Calculated properties

r²SCAN+rVV10 gives an inhibitor layer of benzaldehyde (bound by benzaldehyde → C7H5O* + ½ H2) on bare Mo(110) (1.54 nm² cell, 0.7 molecules per nm²) a work function Φ of 4.45 eV.
r²SCAN+rVV10 gives Ir(111) + 5.2 H/nm² (adsorbed on the bare surface) (0.76 nm² slab cell) (remark: this method missed its lab check on level shifts) a work function Φ of 5.58 eV and a change in surface work function compared with the surface before modification of -0.07 eV.
rev-vdW-DF2 predicts that an adlayer of EtCp on Ni(111) (1.32 nm² cell) (remark: a forced packing, past saturation) has a work function Φ at 3.8 nm⁻² of 3.80 eV and a mean atoms-in-molecules (Bader) net charge per adsorbate at 3.8 per square nanometre of -0.38 e.
rev-vdW-DF2 gives an adlayer of NiCp on Si-terminated NiSi2(111) (slab cell with a surface area of 1.15 nm²) (remark: lies above a mixture of thinner and denser layers in rev-vdW-DF2) a work function Φ at 4.3 nm⁻² of 3.95 eV and a mean atoms-in-molecules (Bader) net charge per adsorbate at 4.3 per square nanometre of -0.33 e.
r²SCAN+rVV10 predicts that an inhibitor layer of methanethiol (bound by MeSH → CH3S* + ½ H2) on pristine TiN(100) (grafting density 0.6 molecules/nm², 1.78 nm² simulation cell) (remark: its electronic state is in doubt) has a work function Φ of 3.10 eV.
rev-vdW-DF2 predicts that a layer of OH adsorbed on the (001) face of beta-Mo₂N terminated by both molybdenum and nitrogen (slab cell with a surface area of 1.08 nm²) has a work function Φ at 12.0 nm⁻² of 5.21 eV, a mean atoms-in-molecules (Bader) net charge per adsorbate at 12.0 per square nanometre of -0.50 e, a work function Φ at 13.0 nm⁻² of 4.56 eV, a mean atoms-in-molecules (Bader) net charge per adsorbate at 13.0 per square nanometre of -0.52 e, a work function Φ at 14.8 nm⁻² of 5.17 eV and a mean atoms-in-molecules (Bader) net charge per adsorbate at 14.8 per square nanometre of -0.50 e.
rev-vdW-DF2 gives an adlayer of HCOO on Cu(111) (0.9 nm² cell) a work function Φ at 4.4 nm⁻² of 4.61 eV, a mean atoms-in-molecules (Bader) net charge per adsorbate at 4.4 per square nanometre of -0.61 e, a work function Φ at 5.5 nm⁻² of 4.46 eV, a mean atoms-in-molecules (Bader) net charge per adsorbate at 5.5 per square nanometre of -0.60 e, a work function Φ at 6.7 nm⁻² of 4.49 eV and a mean atoms-in-molecules (Bader) net charge per adsorbate at 6.7 per square nanometre of -0.59 e.
RPBE on rescaled r²SCAN geometries gives a freestanding 0.7 nm (110) film of Ta (Im3̄m, No. 229) (3 ML thick) (remark: this method missed its lab check on elements' work functions) a work function of 4.65 eV.
rev-vdW-DF2 predicts that CO/CoSi₂(110), Co/Si-terminated surface (slab cell with a surface area of 1.21 nm²) has a work function Φ at 5.8 nm⁻² of 5.94 eV, a mean atoms-in-molecules (Bader) net charge per adsorbate at 5.8 per square nanometre of -0.30 e, a work function Φ at 6.6 nm⁻² of 6.08 eV, a mean atoms-in-molecules (Bader) net charge per adsorbate at 6.6 per square nanometre of -0.38 e, a work function Φ at 8.2 nm⁻² of 6.30 eV and a mean atoms-in-molecules (Bader) net charge per adsorbate at 8.2 per square nanometre of -0.48 e.
r²SCAN+rVV10 gives one Mg atom on free-standing graphene with a Stone-Wales defect (where it lands, in a periodic sheet of 72 atoms) a work function on the adatom side of the sheet of 4.02 eV.
rev-vdW-DF2 gives an adlayer of dmpd on Ru(10-15) (1.35 nm² cell, dmpd: 2,4-dimethylpentadienyl) a work function Φ at 3.0 nm⁻² of 3.53 eV and a mean atoms-in-molecules (Bader) net charge per adsorbate at 3.0 per square nanometre of -0.47 e.
rev-vdW-DF2 predicts that an adsorption layer of CH on the (210) facet of TiSi (silicon termination, cell edges b < c < a) (slab cell with a surface area of 0.97 nm²) has a work function Φ at 8.2 nm⁻² of 4.14 eV, a mean atoms-in-molecules (Bader) net charge per adsorbate at 8.2 per square nanometre of -1.43 e, a work function Φ at 10.3 nm⁻² of 4.18 eV, a mean atoms-in-molecules (Bader) net charge per adsorbate at 10.3 per square nanometre of -1.57 e, a work function Φ at 12.3 nm⁻² of 4.06 eV and a mean atoms-in-molecules (Bader) net charge per adsorbate at 12.3 per square nanometre of -1.62 e.
rev-vdW-DF2 predicts that C-adsorbed RuSi(110) (CsCl-type, mixed Ru/Si termination) (slab cell with a surface area of 0.97 nm²) (remark: the surface itself rearranges; at best metastable in rev-vdW-DF2) has a work function Φ at 14.4 nm⁻² of 4.94 eV and a mean atoms-in-molecules (Bader) net charge per adsorbate at 14.4 per square nanometre of -1.58 e.
PBEsol on rescaled r²SCAN geometries gives a suspended 1.21 nm diameter [110]-oriented nanowire of IrAl (Pm3̄m, No. 221) (wire stoichiometry Al₁₈Ir₁₈, 36 atoms in the 1D unit cell) (remark: this method missed its lab check on elements' work functions) a work function of 4.64 eV.
r²SCAN+rVV10 gives an inhibitor layer of aniline (bound by aniline → C6H6N* + H*) on bare TiSi₂(001) in the C54 phase (grafting density 0.6 molecules/nm², 1.57 nm² simulation cell) (remark: the slab has a lower form) a work function Φ of 3.71 eV.
r²SCAN+rVV10 predicts that a pseudomorphic Nb film on Pd(111) (2 ML) (remark: the slab's magnetism may be an artefact) has a work function Φ of 5.13 eV, a shortest bond from the contact layer to a substrate Pd atom of 2.75 Å, an average Bader charge of the first-layer atoms of 0.42 e, an absolute value of the Hirshfeld-projected spin moment per atom, top layer of 0.01 Bohr magnetons and a d-band center of the top layer relative to the Fermi level of 0.92 eV.
RPBE on rescaled r²SCAN geometries predicts that a freestanding 0.75 nm (100) film of RuAl (Pm3̄m, No. 221) (5 atomic planes, Al termination on each side, ordered Cl adsorption on the top surface at 5.6 atoms nm⁻²) (remark: this method missed its lab check on elements' work functions) has an average work function of the top and bottom surfaces of 4.54 eV.
rev-vdW-DF2 gives an adlayer of CN on W(110) (1.14 nm² cell) (remark: a forced packing, past saturation) a work function Φ at 7.9 nm⁻² of 5.88 eV and a mean atoms-in-molecules (Bader) net charge per adsorbate at 7.9 per square nanometre of -1.17 e.
rev-vdW-DF2 predicts that a Cp overlayer on the (111) face of rhodium (slab cell with a surface area of 1.01 nm²) has a work function Φ at 4.0 nm⁻² of 3.58 eV and a mean atoms-in-molecules (Bader) net charge per adsorbate at 4.0 per square nanometre of -0.31 e.
rev-vdW-DF2 gives CHC adlayer on Si-terminated RhSi(011), MnP structure type, axes chosen so that b < a < c (slab cell with a surface area of 1.58 nm²) a work function Φ at 0.6 nm⁻² of 4.75 eV, a mean atoms-in-molecules (Bader) net charge per adsorbate at 0.6 per square nanometre of -1.68 e, a work function Φ at 2.5 nm⁻² of 4.48 eV, a mean atoms-in-molecules (Bader) net charge per adsorbate at 2.5 per square nanometre of -1.69 e, a work function Φ at 3.2 nm⁻² of 4.37 eV and a mean atoms-in-molecules (Bader) net charge per adsorbate at 3.2 per square nanometre of -1.43 e.
rev-vdW-DF2 gives an adlayer of CH3C on Si-terminated IrSi(011) (axes b < a < c) (1.57 nm² cell) (remark: the surface itself rearranges) a work function Φ at 3.8 nm⁻² of 4.14 eV, a mean atoms-in-molecules (Bader) net charge per adsorbate at 3.8 per square nanometre of -0.88 e, a work function Φ at 5.1 nm⁻² of 3.90 eV, a mean atoms-in-molecules (Bader) net charge per adsorbate at 5.1 per square nanometre of -0.97 e, a work function Φ at 6.4 nm⁻² of 3.72 eV and a mean atoms-in-molecules (Bader) net charge per adsorbate at 6.4 per square nanometre of -0.96 e.
PBEsol on rescaled r²SCAN geometries gives a free-standing 3.04 nm thick (110) film of NiAl (Pm-3m) (15 atomic layers) (remark: this method missed its lab check on elements' work functions) a work function of 4.85 eV.
PBEsol on rescaled r²SCAN geometries gives a freestanding 0.84 nm (001) film of NiSi (Pnma, No. 62) (slab of 12 atomic layers cleaved to leave Si 0.59 Å above the underlying Ni plane on each face, upper face carrying an ordered array of 5.9 H adatoms per nm²) (remark: this method missed its lab check on elements' work functions) an average work function of the top and bottom surfaces of 4.68 eV.
r²SCAN+rVV10 predicts that a pseudomorphic Nb film on W(100) (overlayer coverage Θ = 1 monolayer) (remark: the slab's magnetism may be an artefact) has a work function Φ of 3.86 eV, a shortest bond from the contact layer to a substrate W atom of 2.73 Å, an average Bader charge of the first-layer atoms of 0.35 e, an absolute value of the Hirshfeld-projected spin moment per atom, top layer of 0.80 Bohr magnetons and a d-band center of the top layer relative to the Fermi level of 0.62 eV.